{"compound": "TlLiSSe", "space_group": "Cc, #9", "method": "r2SCAN", "electron effective mass [mₑ]": 0.25}
{"compound": "Heusler AlNi₂Mn", "method": "r2SCAN+rVV10", "net magnetic moment μ [Bohr magnetons per atom]": 1.2}